First-principles data

1. mitrofanovite Pt3Te4, Vac_Te migration, path: the easiest: r²SCAN+rVV10 on a learned potential's paths Em 1.63 eV
2. CdCu2SiTeSe3 in Cm, H interstitial: DFT-HSE06 transition level ε(+/-) measured from the VBM 0.69 eV, transition level ε(+/-) measured down from the CBM 0.68 eV
3. β-Si3N4 in P63/m, substitutional Ti impurity at the Si site: r²SCAN with HSE06 band edges transition level ε(0/-) measured from the VBM 3.90 eV, transition level ε(0/-) measured down from the CBM 1.87 eV, transition level ε(-/2-) measured from the VBM 5.44 eV, transition level ε(-/2-) measured down from the CBM 0.33 eV
4. AlAs, H hopping between interstitial positions, q = -1: CCSD(T) embedded in RPA+ (remark: The region's orbitals weren't clearly set apart from the rest in both structures, so the two regions may not be alike) three-dimensional diffusion barrier 1.29 eV